DFT results

r2SCAN predicts that a neutral N vacancy defect (Vac_N) (site 1 of 4) in Ge₃Si₃N₈ (space group Imm2) (28-atom supercell) has a calculated widest gap in the density of states around E_F of 1.015 eV and a calculated HOMO-LUMO gap of 0.000 eV.
PBE+D3 predicts that a substitutional Si impurity at the Sb site (Si_Sb) in Ga₄P₂AsSb (space group P3m1) (on 1 of 4 sublattice sites) (remark: doubtful) has a net magnetic moment of the simulation cell (spin only) of 0.429 Bohr magnetons and a largest local magnetic moment (spin contribution) of 0.080 Bohr magnetons.